First-principles data

r²SCAN+rVV10 run on cubic BiSc₄Sb₃ (space group Pm3̄m) finished: heat of formation = -1.06 eV per atom
r2SCAN run on hexagonal PbZr₂N (space group P6₃/mmc), (101̄0) surface plane finished: surface formation energy = 1.25 J/m^2
r²SCAN+rVV10 run on tetragonal AuNiTi (space group P4/nmm), (001) surface plane, spin-restricted finished: surface formation energy = 1.93 J/m^2
r²SCAN+rVV10 run on monoclinic V₁₉Te₁₆ (space group Pm) finished: maximum magnetic moment on an individual atom = 2.22 Bohr magnetons, saturation magnetization = 0.00 T